Simulation summary

Calculations on orthorhombic lithium vanadium aluminum oxide Li2VAlO4 (100) [Pmmn] (film thickness 8.1 Å) with PBEsol yield a maximum spin magnetic moment on a single atom of 1.385 μ_B. With LDA, we obtain for cubic yttrium dodecaboride [Fm-3m] (remark: doubtful) a density of states within about 0.4 eV of the Fermi energy of 0.077 states/eV per atom.